We ran r²SCAN+rVV10 on one HCl molecule in densified amorphous SiO2 network (static geometry at the minimum-energy site of one simulation cell, centre 2.78 Å from the closest atom of the guest-free glass, closest contact H···O = 1.84 Å) (remark: the glass is a bond-switching model; for the intact gas, which may also react with the glass) and found that its Bader charge q_mol of the molecule is 0.00 e, its molecular bond length d is 1.291 Å, its largest shift in position of a host atom is 0.14 Å and its E_strain (glass) is 0.12 eV.